Calculated properties

According to DFT (r2SCAN), the (210) surface of cubic Nb3As (space group #223) has an E_surf of 2.1 J m⁻².
According to DFT (r2SCAN), the (110) surface of triclinic La4Bi2O9 (space group #1) has an E_surf of 0.6 J m⁻².
According to DFT (r2SCAN), the (103) surface of defect chalcopyrite CdIn2Te4 (space group #82) has an E_surf of 0.4 J m⁻².
According to DFT (r2SCAN), the (10-14) surface of rhombohedral TaNbC2 (space group #166) has an E_surf of 1.6 J m⁻².
At the DFT (r2SCAN) level, the (0001) surface of trigonal SrAg2Se2 (space group #164) shows an E_surf of 0.4 J m⁻².
According to DFT (r2SCAN), the (01-12) surface of Nb6Fe7 mu phase has an E_surf of 2.6 J m⁻².
At the DFT (r2SCAN) level, the (001) surface of LaNi2In (space group Pmma) (no spin) shows an E_surf of 0.7 J m⁻².
According to DFT (r2SCAN), the (100) surface of orthorhombic PbTi2SnO6 (space group #38) has an E_surf of 0.8 J m⁻².